DFT results

Ag4 Cu1 La5(215) [#123] was studied in DFT (r2SCAN), where its surface energy equals 0.88 J/m2.
Within DFT (r2SCAN), Al1 H1 O4 Sr3(101) [#140] (remark: may be polar) is found to have a surface energy of 1.52 J/m2.
The (110) surface of inverse spinel NiFe2O4 [Imma] was studied in r²SCAN+U+rVV10, where its surface energy equals 1.75 J/m2.
Ga1 Ti1 Zn2(111) [#123] was studied in DFT (r2SCAN), where its surface energy equals 1.73 J/m2.
Within DFT (r2SCAN), Cl1 Pb2 Sb1(0001) [#166] is found to have a surface energy of 0.21 J/m2.
Ac1 Al1 Sr1(10-13) [#194] was studied in DFT (r2SCAN), where its surface energy equals 0.73 J/m2.
Within DFT (r2SCAN), Gd2 Hg1 S4(100) [#122] (remark: perhaps lowered by a distortion) is found to have a surface energy of 0.62 J/m2.
The (0001) surface of Mg4NiO4(OH)2 [P-3m1] was studied in r²SCAN+U+rVV10, where its surface energy equals 0.26 J/m2.
Within DFT (r2SCAN), O6 Ti1 Zr2(110) [#60] is found to have a surface energy of 1.17 J/m2.
Within DFT (r2SCAN), Ag1 S1 Y2(10-14) [#166] is found to have a surface energy of 0.81 J/m2.
Within DFT (r2SCAN), the (10-14) surface of Sc4SeS2 [R-3m] is found to have a surface energy of 0.95 J/m2.
Within DFT (r2SCAN), the (103) surface of TaMoN2 [Pmmn] is found to have a surface energy of 1.77 J/m2.
Within DFT (r2SCAN), the (310) surface of Bi7O5F11 [C2] is found to have a surface energy of 0.46 J/m2.
Within r²SCAN+rVV10, the (310) surface of HfSiO4 [I41/amd] is found to have a surface energy of 1.62 J/m2.
As1 Ga1 Y2(111) [#63] was studied in r²SCAN+rVV10, where its surface energy equals 1.10 J/m2.
The (11-1) surface of La3B2N5 [P21/c] was studied in DFT (r2SCAN), where its surface energy equals 1.26 J/m2.
Ge1 Hf7 O32 Sn8(010) [#69] was studied in DFT (r2SCAN), where its surface energy equals 1.25 J/m2.
Within DFT (r2SCAN), In4 Mn5 Pd10 Sb1(0001) [#166] is found to have a surface energy of 1.09 J/m2.
Within DFT (r2SCAN), the (10-14) surface of Zr2CN [R-3m] is found to have a surface energy of 1.59 J/m2.
Within DFT (r2SCAN), the (103) surface of AgCrHfS4 [Imma] (remark: may be polar) is found to have a surface energy of 0.77 J/m2.
Hf1 Re1 Si1(10-10) [#189] was studied in DFT (r2SCAN), where its surface energy equals 2.99 J/m2.
Ag1 As1 Se1(011) [#62] was studied in DFT (r2SCAN), where its surface energy equals 0.31 J/m2.
Within DFT (r2SCAN), Ge4 Ti3 Zr2(100) [#14] is found to have a surface energy of 1.75 J/m2.
Within r²SCAN+rVV10, the (010) surface of Pb4Sn11VTe16 [Cm] is found to have a surface energy of 0.47 J/m2.